Compound; Symmetry; Case; Theory; Remark; Nearest-neighbour Ge–Se distance, charge state +4 [Å]; Distance of the Ge atom from the lattice site, charge +4 [Å]; Nearest-neighbour Ge–Zn distance, charge state -2 [Å]; Distance of the Ge atom from the lattice site, charge -2 [Å]
cubic MgZn3Se4; P-43m, no. 215; germanium atom occupying a selenium lattice site (GeSe), an ordered alloy; r2SCAN meta-GGA; this charge state isn't settled; 2.54; 2.53; 2.32; 0.10